Computed values

| Compound | Symmetry | Functional | Result |
|---|---|---|---|
| CaFe2AmO6 | P21 | r2SCAN+U | occupation n_3d per Fe atom 5.7; band center ε_3d − E_VBM of occupied Fe states -5.58 eV; occupation n_6d per Am atom 1.3; band center ε_6d − E_VBM of occupied Am states -3.62 eV; occupation n_5f per Am atom 5.9; band center ε_5f − E_VBM of occupied Am states -1.09 eV |
| Hf5Sc5Si6 | Amm2, orthorhombic | r²SCAN | atomic volume 19 Å³ per atom |
| BaMg6In6 | Immm | r²SCAN | plasma energy 4.52 eV; r.m.s. Fermi speed 7.72 ×10⁵ m/s; λ × ρ_0 19.8 ×10⁻¹⁶ Ω m²; ω_p,min 3.94 eV; ħω_p (max) 5.00 eV; ρ_0λ along the best axis 16.1 ×10⁻¹⁶ Ω m² |
| TiBaGe3O9 | P-6c2, hexagonal | r²SCAN | band gap E_g neglecting spin-orbit coupling (r2SCAN) 3.71 eV |